r²SCAN on PBEsol geometries gives aluminum atoms randomly occupying silicon lattice sites in CoSi2 (cobalt disilicide) [Fm-3m] (defect-to-lattice-site ratio 12.1:100, corresponding to 18% of the silicon positions) an approximate Co share of the projected DOS at the Fermi level of 78 %, an approximate Si share of the projected DOS at the Fermi level of 19 % and an approximate Al share of the projected DOS at the Fermi level of 3 %.

r²SCAN on PBEsol geometries predicts that antisite disorder in Al2La [Fd-3m] (long-range order parameter 0.76, where 1 is ordered and 0 random) (remark: from only two cells; the lattice partly rebuilt itself on relaxing) has an approximate La share of the projected DOS at the Fermi level of 76 % and an approximate Al share of the projected DOS at the Fermi level of 24 %.